DFT results

InGa3Se3S in P3m1, +2.25% biaxial strain in the (0001) plane, other dimensions held | PBE+D3(BJ) | hole eff. mass (directional harmonic avg.): 0.206 m0 | E(ε) − E(0): 7.836 meV per atom | average in-plane stress (σxx + σyy)/2 (tensile > 0): 2.256 GPa
Y3Sc2BN6 in P3m1, no. 156 | r²SCAN | hole eff. mass (directional harmonic avg.): 0.396 m0
InAlN2 in R3m, no. 160, +1.6% [0001] uniaxial strain, lateral dimensions fixed | PBE+D3 | hole eff. mass (directional harmonic avg.): 0.264 m0 | E(ε) − E(0): 3.478 meV per atom | uniaxial normal stress (compression negative): 5.246 GPa
K2TaNbO6 in P4mm, no. 99, under uniaxial strain of +1.5% in the [100] direction | optB88-vdW (remark: doubtful) | hole eff. mass (directional harmonic avg.): 1.520 m0
zirconia in C2/m, no. 12 | GGA-PBEsol | hole eff. mass (directional harmonic avg.): 4.109 m0
ilmenite potassium metaantimonate | r²SCAN (remark: doubtful) | hole eff. mass (directional harmonic avg.): 5.246 m0
MgZnGe2O6 in R3, no. 146, in the MgZnSn2O6 lattice | PW91 | hole eff. mass (directional harmonic avg.): 1.931 m0
GeTiO4 in Cmmm, no. 65, in the GeSiO4 lattice | GGA-PBE | hole eff. mass (directional harmonic avg.): 1.498 m0
CsLiTa2O6 in Fm-3m | GGA-PBEsol (remark: doubtful) | hole eff. mass (directional harmonic avg.): 1.505 m0
As5P3O12 in P1, no. 1 | LDA (remark: doubtful) | hole eff. mass (directional harmonic avg.): 3.979 m0
α-silicon nitride in P31c, no. 159, biaxially strained by -3% in the (0001) plane | GGA-PBE | hole eff. mass (directional harmonic avg.): 1.605 m0 | average in-plane stress (σxx + σyy)/2 (tensile > 0): -14.65 GPa
hexagonal diamond silicon in P63/mmc, no. 194, biaxially strained by +1% in the (10-10) plane | LDA (remark: doubtful: the gap is so narrow that the bands may be inverted) | hole eff. mass (directional harmonic avg.): 0.264 m0; vs experiment: unstrained Si (diamond, Fd-3m): hole mass = 0.52 m_e (300 K)
GePb2O6 in C2, no. 5 | GGA-PBE (remark: doubtful) | hole eff. mass (directional harmonic avg.): 2.243 m0
CdMgSSe in P3m1, no. 156, biaxially strained by +1% in the (11-20) plane | GGA-PBEsol | hole eff. mass (directional harmonic avg.): 0.395 m0 | E(ε) − E(0): 1.133 meV per atom | average in-plane stress (σxx + σyy)/2 (tensile > 0): 0.738 GPa
Zr4S5Se3, sheet, +1.6% biaxial strain in its plane | GGA-PBEsol | hole eff. mass (directional harmonic avg.): 0.217 m0 | E(ε) − E(0): 5.149 meV per atom | mean in-plane stress (σxx + σyy)/2 (negative in compression): 1.328 N/m
Pb3Ti2SiO9 in P4/mmm, no. 123, pressure: 7.5 GPa | GGA-PBEsol | hole eff. mass (directional harmonic avg.): 0.383 m0
SnTiSi2O8 in Pmmm, no. 47 | RPBE | hole eff. mass (directional harmonic avg.): 1.935 m0
GaB2N2P in P3m1, no. 156 | TASK | hole eff. mass (directional harmonic avg.): 0.322 m0
zirconium disulfide in Pca21, no. 29 | GGA-PBEsol | hole eff. mass (directional harmonic avg.): 0.364 m0
ZrGe4SiN8 in R3m, no. 160 | GGA-PBEsol | hole eff. mass (directional harmonic avg.): 0.785 m0 | VRH shear modulus G: 113.3 GPa | E_VRH: 291.7 GPa | elastic modulus C11: 410.9 GPa | elastic modulus C12: 153.7 GPa
H2CdGeO4 in Pm, no. 6, biaxially strained by -2% in the (001) plane | GGA-PBEsol | hole eff. mass (directional harmonic avg.): 1.512 m0 | E(ε) − E(0): 5.745 meV per atom | average in-plane stress (σxx + σyy)/2 (tensile > 0): -4.881 GPa
LuNaSSe in I41md | r2SCAN+D3(BJ)-ATM | hole eff. mass (directional harmonic avg.): 0.526 m0
Sc3Ga2AlN6 in Cm, no. 8, biaxially strained by +1.6% in the (100) plane | AM05 | hole eff. mass (directional harmonic avg.): 0.812 m0
Ga3AlO6 in Cm, no. 8 | GGA-PBEsol | hole eff. mass (directional harmonic avg.): 3.902 m0
PbSrTi2O6 in P4mm, no. 99 | PBE+U | hole eff. mass (directional harmonic avg.): 1.496 m0
lead titanate in P4mm, no. 99 | PW91 | hole eff. mass (directional harmonic avg.): 0.481 m0
Ga2AlN3 in P3m1, no. 156, under uniaxial strain of +2.4% in the [11-20] direction | LDA | hole eff. mass (directional harmonic avg.): 0.630 m0 | E(ε) − E(0): 5.866 meV per atom | uniaxial normal stress (compression negative): 7.174 GPa
HfGeSi2O8 in P2, no. 3 | GGA-PBE (remark: doubtful) | hole eff. mass (directional harmonic avg.): 2.328 m0
Cd2Zn2S3Se in P3m1 | GGA-PBEsol | hole eff. mass (directional harmonic avg.): 0.381 m0
W4Se5Te3 in Pm | rev-vdW-DF2 | hole eff. mass (directional harmonic avg.): 1.184 m0
Pb2CaWO6 in Fm-3m, no. 225 | GGA-PBEsol (remark: doubtful) | hole eff. mass (directional harmonic avg.): 1.835 m0
InGa3Se4 in Cm, no. 8, biaxially strained by -1.6% in the (100) plane | rev-vdW-DF2 | hole eff. mass (directional harmonic avg.): 0.207 m0 | E(ε) − E(0): 4.331 meV per atom | average in-plane stress (σxx + σyy)/2 (tensile > 0): -1.614 GPa